First-principles data

Within LDA, a 2D sheet of InGa5Se2S4 (Cm, No. 8) (layer count 1) (remark: doubtful: it includes the strain energy of another functional's geometry) is found to have a heat of formation of -0.60 eV atom⁻¹.

Within BLYP, TaVGe (P4/nmm, No. 129) (remark: doubtful: it includes the strain energy of another functional's geometry) is found to have a heat of formation of -0.17 eV atom⁻¹.

MgHf2Ni4Al (P-3m1) was studied in LDA (remark: doubtful: it includes the strain energy of another functional's geometry), where its heat of formation equals -0.50 eV atom⁻¹.

Within HSE, BiSb3V4O16 (P2, No. 3) is found to have a heat of formation of -1.94 eV atom⁻¹.

Within GGA-PBEsol, Cs2AgIrCl6 (Fm-3m) is found to have a heat of formation of -1.17 eV atom⁻¹.

A sheet of Hf2TaSe6 (R-3) (1 layer) was studied in rVV10, where its heat of formation equals -0.96 eV atom⁻¹.

Within HSE, CaLaS2 (P4/mmm, No. 123) (remark: doubtful: it includes the strain energy of another functional's geometry) is found to have a heat of formation of -2.29 eV atom⁻¹.

Within GGA-PBEsol, Zr2Fe8SiGe3 (Amm2, No. 38) is found to have a heat of formation of -0.43 eV atom⁻¹.

Ca3N2 (C2/m, No. 12) was studied in GGA-PBEsol, where its heat of formation equals -0.84 eV atom⁻¹. As measured, Ca3N2 (Ia-3) has a formation enthalpy of -436.4 kJ/mol (298 K).

Within PET-MAD-S 1.6 (machine-learned potential), Ba2Mg4AgAuSi2 (Amm2, No. 38) is found to have a heat of formation of -0.44 eV atom⁻¹.

Within HSE, Ir2Bi2TeS (P2_1, No. 4) is found to have a heat of formation of -0.36 eV atom⁻¹.

Within LDA, BaPtAuBiSb (P21/m) (remark: doubtful: it includes the strain energy of another functional's geometry) is found to have a heat of formation of -0.70 eV atom⁻¹.